DFT results

wolframite-type magnesium molybdate, self-trapped electron
functional: r2SCAN
E_trap: 0.29 eV
level position below the CBM: 0.96 eV
lattice distortion energy: 0.67 eV
barrier height for site-to-site hopping: 0.05 eV

rock-salt lithium hydride, Cd-on-Li substitution, in the growth that favours it most
functional: r²SCAN with HSE06 band edges
remark: further charges may be stable
formation energy with the Fermi level at midgap: 1.67 eV

monoclinic zirconia (#14), Ga-on-Zr substitution neighboring a Sr-on-Zr substitution
functional: HSE06
remark: the host may rearrange around Ga_Zr–Sr_Zr(-1)
trap level Et − Ev (3-/1-): 1.94 eV
trap depth Ec − Et (3-/1-): 3.27 eV

strontium tungstate (#125), Sr self-interstitial
functional: r²SCAN with HSE06 band edges
remark: further charges may be stable
zero-phonon line energy E_ZPL for capture of a hole by the defect with charge +1: 3.63 eV
structural relaxation energy after a defect of charge +1 captures a hole: 0.91 eV
mean phonon energy ħω for hole capture at q = +1: 84 meV
S (Huang–Rhys, lower bound) for h⁺ capture at q = +1: 10.8
classical barrier for nonradiative hole capture in charge state +1: 2.03 eV
emission peak energy for radiative hole capture in charge state +1: 2.72 eV

BaMg5As4 (P-3m1), La on Ba's site, in the growth that favours it most
functional: r²SCAN with HSE06 band edges
formation energy with the Fermi level at midgap: -0.43 eV

barium tungstate-II
functional: r2SCAN
E above hull: 35 meV atom⁻¹
cohesive energy Ec: 6.40 eV per atom
D_calc: 7.18 g cm⁻³
heat of formation with spin-orbit effects included: -2.831 eV per atom
experiment: BaWO4 (I41/a): formation enthalpy = -407.7 kcal/mol, or -2.947 eV/atom (298 K); BaWO4 (tetragonal, I41/a): density = 6.4 g/cm³

ZrCu2Zn (#225), dilute Co solute
functional: r2SCAN
remark: it replaces Cu
ΔH_soln (at solute saturation): 0.24 eV
ΔV: -0.3 Å³ per solute atom
solute magnetic moment: 1.7 μ_B

Co4GaGe3(01-12) surface (#146), Ge-terminated, with CoGe beneath
functional: r2SCAN
vacuum work function: 4.77 eV

Sr2WO5(101) surface (#62), terminated by 2 O, with Sr beneath
functional: r2SCAN
calculated electronic band gap of the surface: 3.15 eV

La2Zr2O7 (Fd-3m), La on Zr's site
functional: r²SCAN with HSE06 band edges
no. of unpaired electrons for defect charge +2: 1
no. of unpaired electrons for defect charge +1: 0.00
no. of unpaired electrons for defect charge 0: 1
no. of unpaired electrons for defect charge -1: 0.00
no. of unpaired electrons for defect charge -2: 1

YIr3B2 (P6/mmm), (10-11) surface, ending in half a plane of Ir over B
functional: r2SCAN
surface energy: 1.94 J m⁻²

LaV0.125Y0.875O3 (#62), random alloy
functional: r²SCAN+U
formation energy per atom: -3.76 eV per atom